First-principles data

Compound, Symmetry, System, Theory, Remark, Result
Y3RhPd2InSn2, Amm2, -, HISS, -, calculated bandgap energy 0.0 eV
Ta2PtAl3, R-3m, -, PBEsol, -, mean density of states in a window of roughly ±0.4 eV centred on E_F 0.477 states/eV per atom
FeCo4Ni8, C2/m, "(100) surface, 3.9 Å film", r2SCAN, -, surface energy per unit area 2.7 J m⁻²
ZrPd2Si2, I4/mmm, "Ge substituting for Si, 1 in 10", r2SCAN, -, mean density of states in a window of roughly ±0.4 eV centred on E_F 0.481 states/eV per atom
KV2Br6, P-31m, -, r2SCAN, -, mean density of states in a window of roughly ±0.4 eV centred on E_F 0.605 states/eV per atom; spin polarisation in the vicinity of the Fermi level 100 %; maximum spin magnetic moment on a single atom 2.345 μB
L21 HfNi2Al, -, -, vdW-DF-cx, -, mean density of states in a window of roughly ±0.2 eV centred on E_F 0.706 states/eV per atom; mean magnitude of the group velocity on the Fermi surface 3.842 10⁵ m/s
ZnInNO(010), Pmc21, 5.8 Å film, HSE06, "doubtful: the cells may differ in a second way, such as a distortion that only some of them made, so their differences needn't come from the stated change", E_vac − E_CBM 4.0 eV
Pt2PdNi6(100), P42/mnm, 3.8 Å film, PBEsol, -, surface energy per unit area 2.6 J m⁻²
B11 TiAu, -, "As_Au, 1 in 16", r2SCAN, -, mean density of states in a window of roughly ±0.4 eV centred on E_F 0.544 states/eV per atom
SrPd2ZnAl, I-4m2, -, LDA, -, mean density of states in a window of roughly ±0.2 eV centred on E_F 0.435 states/eV per atom
Mg2Au9Zn, P4/mmm, "B_i^0, 24-atom cell, from the pure elements", LDA, doubtful: it includes the strain energy of another functional's geometry, defect formation enthalpy ΔH_f 1.5 eV
Zr2Rh2Ag(100), P4/mbm, 3.7 Å film, PBEsol, -, surface energy per unit area 2.0 J m⁻²
Hf2Co2Au(100), P4/mbm, 10.4 Å film, r2SCAN, -, surface energy per unit area 2.2 J m⁻²
Ga5Al2N5P2, P1, "V_Al^0 (4-fold site), 28-atom cell", r2SCAN, "doubtful: the moment doesn't fit the electron count, so bands are partly filled on this k-mesh", cell spin magnetic moment 0.502 μB; maximum spin magnetic moment on a single atom 0.162 μB
Mn2AlSi, -, "slab model of the (100) surface, about 8 Å thick (on the ordered crystal's own axes)", PBEsol, -, mean density of states in a window of roughly ±0.2 eV centred on E_F 0.742 states/eV per atom; spin polarisation in the vicinity of the Fermi level -10.94 %; maximum spin magnetic moment on a single atom 2.692 μB
CaRuBi2O8, P2/m, -, PBEsol+DMFT, -, highest long-lived on-site d-electron moment in the paramagnetic (PM) phase 1.409 μB; maximum short-time (τ = 0) d-shell moment 2.068 μB